DFT results

Zn diffusion along the Σ13 (320)[001] symmetric tilt grain boundary in fcc Cu
functional: RPBE
remark: the same calculation in r2SCAN missed its lab check
activation energy Q for diffusion parallel to [001], incl. any defect formation: 0.70 eV
activation energy Q for diffusion parallel to [23̄0], incl. any defect formation: 1.23 eV

Cl diffusion along the Σ7 (321)[-111] symmetric tilt grain boundary in bcc Mo
functional: RPBE
remark: the same calculation in r2SCAN missed its lab check
activation energy Q for diffusion parallel to [1̄11], incl. any defect formation: 0.58 eV
activation energy Q for diffusion parallel to [14̄5], incl. any defect formation: 2.87 eV
activation energy in the easiest direction minus the bulk value: -2.42 eV
Q_gb,min − Q_bulk + E_seg: -4.27 eV

transgranular (lattice) diffusion of S in fcc Au
functional: r2SCAN meta-GGA
remark: this method missed its lab check
total activation energy for diffusion: 0.58 eV

diffusion of Sn along the Cu(111)–α-quartz SiO₂(0001) coincidence boundary, SiO₂ being O-terminated, near-coincidence 4:1 cell, rotated through 0°, SiO₂ layer under 2.8% and 2.8% in-plane strain
functional: DFT (PBEsol)
remark: the same calculation in r2SCAN missed its lab check; an idealized interface
activation energy Q for diffusion parallel to [1̄01], incl. any defect formation: 1.47 eV
activation energy Q for diffusion parallel to [12̄1], incl. any defect formation: 1.47 eV
activation energy in the easiest direction minus the bulk value: -0.31 eV
Q_gb,min − Q_bulk + E_seg: -1.12 eV

Cl diffusion along the coincidence interface of Cu(111) with two sheets of graphene, coincidence lattice of 12:13 surface meshes, azimuthal rotation 16.1°, graphene strained by -1.5% and -1.5%
functional: rev-vdW-DF2
remark: the same calculation in r2SCAN missed its lab check; an idealized interface
activation energy Q for diffusion parallel to [1̄01], incl. any defect formation: 0.57 eV
activation energy Q for diffusion parallel to [12̄1], incl. any defect formation: 0.57 eV
activation energy in the easiest direction minus the bulk value: -0.81 eV
Q_gb,min − Q_bulk + E_seg: -2.88 eV

Ar diffusion in bulk Ru
functional: DFT (PBEsol)
remark: the same calculation in r2SCAN missed its lab check
total activation energy for diffusion: 4.08 eV

B diffusion along the coincidence interface of W(001) with TiN(001), matched at 8:9 surface cells, rotated by 45°, TiN strained by -0.2% and -0.2%
functional: r2SCAN meta-GGA
remark: this method missed its lab check; an idealized interface
activation energy Q for diffusion parallel to [010], incl. any defect formation: 3.23 eV
activation energy Q for diffusion parallel to [1̄00], incl. any defect formation: 3.23 eV
activation energy in the easiest direction minus the bulk value: 1.53 eV
Q_gb,min − Q_bulk + E_seg: -2.66 eV

B diffusion along the Σ11 (113)[1-10] symmetric tilt grain boundary in bcc W
functional: r2SCAN meta-GGA
remark: this method missed its lab check
activation energy Q for diffusion parallel to [11̄0], incl. any defect formation: 2.32 eV
activation energy Q for diffusion parallel to [332̄], incl. any defect formation: 5.62 eV
activation energy in the easiest direction minus the bulk value: 0.63 eV
Q_gb,min − Q_bulk + E_seg: -3.85 eV

Al interface diffusion at the Cu(111) ∥ Mo(110) CSL interface, domain matching at 10:8 surface unit cells, 5.3° twist, Mo carrying strains of 0.3% and -1.7%
functional: r2SCAN meta-GGA
remark: this method missed its lab check; an idealized interface
activation energy Q for diffusion parallel to [1̄01], incl. any defect formation: 1.83 eV
activation energy Q for diffusion parallel to [12̄1], incl. any defect formation: 1.78 eV
activation energy in the easiest direction minus the bulk value: -0.10 eV
Q_gb,min − Q_bulk + E_seg: -0.33 eV

Hf diffusion along the Σ5(310)[001] STGB in fcc Rh
functional: RPBE
remark: the same calculation in r2SCAN missed its lab check; may depend on the cell's width
activation energy Q for diffusion parallel to [13̄0], incl. any defect formation: 2.31 eV
activation energy in the easiest direction minus the bulk value: -1.16 eV
Q_gb,min − Q_bulk + E_seg: -1.82 eV

Si self-diffusion along the Σ7 (321)[-111] symmetric tilt grain boundary in diamond-cubic Si, charge state of the defect: 0
functional: DFT (PBEsol)
remark: not checked against measurements
activation energy Q for diffusion parallel to [1̄11], incl. any defect formation: 2.33 eV
activation energy Q for diffusion parallel to [14̄5], incl. any defect formation: 2.43 eV

O transport along the Σ11 (113)/[11̄0] symmetric tilt grain boundary in face-centred cubic Ag
functional: RPBE
remark: the same calculation in r2SCAN missed its lab check
activation energy Q for diffusion parallel to [11̄0], incl. any defect formation: 0.58 eV
activation energy Q for diffusion parallel to [332̄], incl. any defect formation: 0.60 eV
activation energy in the easiest direction minus the bulk value: 0.22 eV
Q_gb,min − Q_bulk + E_seg: -0.18 eV

Co diffusion along the coincidence interface of Cu(111) with two sheets of 2H-MoS2, matched at 19:12 surface cells, rotated by 6.6°, MoS2 strained by -0.2% and -0.2%
functional: rev-vdW-DF2
remark: the same calculation in r2SCAN missed its lab check; an idealized interface
activation energy Q for diffusion parallel to [1̄01], incl. any defect formation: 1.44 eV
activation energy Q for diffusion parallel to [12̄1], incl. any defect formation: 1.44 eV
activation energy in the easiest direction minus the bulk value: -0.66 eV
Q_gb,min − Q_bulk + E_seg: -0.82 eV

transgranular (lattice) diffusion of Ga in fcc Ir
functional: RPBE
remark: the same calculation in r2SCAN missed its lab check
total activation energy for diffusion: 3.73 eV

Ti diffusion along the coincidence interface of Ru(0001) with Si-terminated 3C-SiC(111), near-coincidence 4:3 cell, rotated through 30°, SiC layer under 1.4% and 1.4% in-plane strain
functional: RPBE
remark: the same calculation in r2SCAN missed its lab check; an idealized interface
activation energy Q for diffusion parallel to [21̄1̄0], incl. any defect formation: 4.33 eV
activation energy Q for diffusion parallel to [011̄0], incl. any defect formation: 4.33 eV
activation energy in the easiest direction minus the bulk value: -0.40 eV
Q_gb,min − Q_bulk + E_seg: -1.29 eV

lateral Be diffusion within the coincidence-lattice interface of Rh(111) on Ti-terminated TiN(111), near-coincidence 16:13 cell, rotated through 13.9°, TiN layer under -0.4% and -0.4% in-plane strain
functional: DFT (PBEsol)
remark: the same calculation in r2SCAN missed its lab check; an idealized interface
activation energy Q for diffusion parallel to [1̄01], incl. any defect formation: 2.84 eV
activation energy Q for diffusion parallel to [12̄1], incl. any defect formation: 2.84 eV

B interface diffusion at the Rh(111) ∥ Ti(0001) CSL interface, domain matching at 16:13 surface unit cells, 13.9° twist, Ti carrying strains of 1.6% and 1.6%
functional: RPBE
remark: the same calculation in r2SCAN missed its lab check; an idealized interface; metastable, as the host can rebuild around the defect
activation energy Q for diffusion parallel to [1̄01], incl. any defect formation: 1.51 eV
activation energy Q for diffusion parallel to [12̄1], incl. any defect formation: 1.51 eV
activation energy in the easiest direction minus the bulk value: -0.54 eV
Q_gb,min − Q_bulk + E_seg: -0.75 eV

Hf diffusion along the coincidence interface of Cu(111) with Si-terminated 3C-SiC(111), matched at 13:9 surface cells, rotated by 13.9°, SiC strained by -1.4% and -1.4%
functional: RPBE
remark: the same calculation in r2SCAN missed its lab check; an idealized interface
activation energy Q for diffusion parallel to [1̄01], incl. any defect formation: 1.87 eV
activation energy Q for diffusion parallel to [12̄1], incl. any defect formation: 1.87 eV
activation energy in the easiest direction minus the bulk value: 0.42 eV
Q_gb,min − Q_bulk + E_seg: -0.48 eV

Sn transport along the coincidence interface of Cu(111) with β-Si₃N₄(0001), near-coincidence 9:1 cell, rotated through 0°, Si₃N₄ layer under -0.3% and -0.3% in-plane strain
functional: r2SCAN meta-GGA
remark: this method missed its lab check; an idealized interface
activation energy Q for diffusion parallel to [1̄01], incl. any defect formation: 1.66 eV
activation energy Q for diffusion parallel to [12̄1], incl. any defect formation: 1.66 eV

Si diffusion along the coincidence interface of Ru(0001) with N-terminated TiN(111), matched at 16:13 surface cells, rotated by 13.9°, TiN strained by 0.3% and 0.3%
functional: RPBE
remark: the same calculation in r2SCAN missed its lab check; an idealized interface
activation energy Q for diffusion parallel to [21̄1̄0], incl. any defect formation: 2.66 eV
activation energy Q for diffusion parallel to [011̄0], incl. any defect formation: 2.66 eV
activation energy in the easiest direction minus the bulk value: -1.35 eV
Q_gb,min − Q_bulk + E_seg: -1.89 eV

F diffusion along the coincidence interface of Ir(111) with Ta-terminated WC-type TaN(0001), matched at 16:13 surface cells, rotated by 13.9°, TaN strained by 2.7% and 2.7%
functional: DFT (PBEsol)
remark: the same calculation in r2SCAN missed its lab check; an idealized interface
activation energy Q for diffusion parallel to [1̄01], incl. any defect formation: 3.54 eV
activation energy Q for diffusion parallel to [12̄1], incl. any defect formation: 3.54 eV

tellurium interfacial diffusion at the coincidence-lattice interface of Rh(111) against Al-terminated Al₂O₃(0001) in its α phase, near-coincidence 3:1 cell, rotated through 30°, Al₂O₃ layer under -2.2% and -2.2% in-plane strain
functional: DFT (PBEsol)
remark: the same calculation in r2SCAN missed its lab check; an idealized interface; the cell's two interfaces act on each other across the thin layer
activation energy Q for diffusion parallel to [1̄01], incl. any defect formation: 2.10 eV
activation energy Q for diffusion parallel to [12̄1], incl. any defect formation: 2.10 eV
activation energy in the easiest direction minus the bulk value: -1.40 eV
Q_gb,min − Q_bulk + E_seg: -2.19 eV

diffusion of Mo along the Rh(111)–α-quartz SiO₂(0001) coincidence boundary, SiO₂ being O-terminated, near-coincidence 13:4 cell, rotated through 13.9°, SiO₂ layer under -1.5% and -1.5% in-plane strain
functional: RPBE
remark: the same calculation in r2SCAN missed its lab check; an idealized interface; metastable, as the host can rebuild around the defect; not relaxed in its magnetic state
activation energy Q for diffusion parallel to [1̄01], incl. any defect formation: 2.77 eV
activation energy Q for diffusion parallel to [12̄1], incl. any defect formation: 2.77 eV
activation energy in the easiest direction minus the bulk value: -0.92 eV
Q_gb,min − Q_bulk + E_seg: -2.22 eV

Co diffusion along the coincidence interface of Cu(111) with N-terminated wurtzite AlN(000-1), near-coincidence 13:9 cell, rotated through 13.9°, AlN layer under -2.2% and -2.2% in-plane strain
functional: r2SCAN meta-GGA
remark: this method missed its lab check; an idealized interface; may depend on the cell's width; the cell's two interfaces act on each other across the thin layer
activation energy Q for diffusion parallel to [1̄01], incl. any defect formation: 0.87 eV
activation energy Q for diffusion parallel to [12̄1], incl. any defect formation: 0.87 eV
activation energy in the easiest direction minus the bulk value: -1.11 eV
Q_gb,min − Q_bulk + E_seg: -1.38 eV

hydrogen interfacial diffusion at the coincidence-lattice interface of Rh(111) against N-terminated WC-type TaN(0001), near-coincidence 16:13 cell, rotated through 13.9°, TaN layer under 1.5% and 1.5% in-plane strain
functional: RPBE
remark: the same calculation in r2SCAN missed its lab check; an idealized interface
activation energy Q for diffusion parallel to [1̄01], incl. any defect formation: 0.50 eV
activation energy Q for diffusion parallel to [12̄1], incl. any defect formation: 0.50 eV
activation energy in the easiest direction minus the bulk value: 0.13 eV
Q_gb,min − Q_bulk + E_seg: -0.12 eV

Nb self-diffusion along the Σ5 (210)[001] symmetric tilt grain boundary in bcc Nb
functional: r2SCAN meta-GGA
remark: this method missed its lab check; may depend on the cell's width
activation energy Q for diffusion parallel to [12̄0], incl. any defect formation: 2.37 eV
activation energy in the easiest direction minus the bulk value: -2.56 eV

N diffusion along the Σ7 (321)[-111] symmetric tilt grain boundary in bcc Ta
functional: r2SCAN meta-GGA
remark: this method missed its lab check
activation energy Q for diffusion parallel to [1̄11], incl. any defect formation: 1.36 eV
activation energy Q for diffusion parallel to [14̄5], incl. any defect formation: 2.14 eV
activation energy in the easiest direction minus the bulk value: -0.18 eV
Q_gb,min − Q_bulk + E_seg: -0.49 eV

Pt diffusion along the coincidence interface of Cu(111) with bcc Ta(110), domain matching at 14:10 surface unit cells, 10.2° twist, Ta carrying strains of 3.1% and -2.7%
functional: r2SCAN meta-GGA
remark: this method missed its lab check; an idealized interface; may depend on the cell's width
activation energy Q for diffusion parallel to [1̄01], incl. any defect formation: 1.74 eV
activation energy Q for diffusion parallel to [12̄1], incl. any defect formation: 1.74 eV
activation energy in the easiest direction minus the bulk value: -0.57 eV
Q_gb,min − Q_bulk + E_seg: -1.30 eV

Cl diffusion along the coincidence interface of Ir(111) with N-terminated TiN(111), matched at 16:13 surface cells, rotated by 13.9°, TiN strained by 0.8% and 0.8%
functional: DFT (PBEsol)
remark: the same calculation in r2SCAN missed its lab check; an idealized interface
activation energy Q for diffusion parallel to [1̄01], incl. any defect formation: 2.35 eV
activation energy Q for diffusion parallel to [12̄1], incl. any defect formation: 2.35 eV
activation energy in the easiest direction minus the bulk value: -1.12 eV
Q_gb,min − Q_bulk + E_seg: -4.73 eV